{"compound": "magnesiochromite (MgCr₂O₄)", "method": "DFT (r2SCAN)", "cohesive energy E_coh [eV atom⁻¹]": 5.50}
{"compound": "L21 Ni₂VGa", "method": "r2SCAN+rVV10", "cohesive energy E_coh [eV atom⁻¹]": 4.76}